crystal	space group	system	functional	remark	mean distance to the closest neighbouring atom [angstrom]	extent of the slab's atomic coordinates along the surface normal [angstrom]	min. internuclear distance [angstrom]
MgNi2O3	P-3m1	(10-10) surface, 7.7 Å film	PBEsol	doubtful	1.933	6.474	1.847
(10-10) MnPdTe2 surface	P-3m1	7.1 Å thick	PBEsol	-	2.722	5.892	2.712
(11-20) GaAlN2 surface	R3m	9.4 Å thick	r2SCAN	-	1.859	7.959	1.785
(10-10) TaGeC2 surface	P6_3mc	14.1 Å thick	LDA	-	1.974	12.85	1.891
(010) Ag4SeTe surface	Pc	8.7 Å thick	r2SCAN	-	2.642	8.581	2.501
InAlO3	Cc	(010) surface, 9.2 Å film	PBE	-	1.811	8.169	1.703
MgZnO2	C2/m	(010) surface, 6.0 Å film	r2SCAN	-	1.987	4.691	1.959
(11-20) ZnGePAs surface	R3m	6.0 Å thick	PBE	-	2.383	4.716	2.339